Calculated properties

| Crystal | Symmetry | Method | Result |
|---|---|---|---|
| orthorhombic Zr3Ta3Si4 | Amm2 | PET-OMat-S (machine-learned potential) | shear modulus (Hill average) 105.7 GPa; Young's modulus (Hill average) 262.6 GPa; Poisson's ratio (Hill average) 0.243; longitudinal speed of sound in a polycrystal 5.885 km/s; transverse speed of sound in a polycrystal 3.431 km/s; elastic Debye temperature 439.1 K |
| Co4Pd3Ni | Immm | EAM (force field) | volume 12.7 Å³/atom |
| tetragonal Sn5S2SeTe2 | I4mm | DFT-PBEsol | energy of formation -0.33 eV/atom |
| rhombohedral W5Al2C3 | R-3m | SevenNet-0 (machine-learned potential) | volume 12.8 Å³/atom |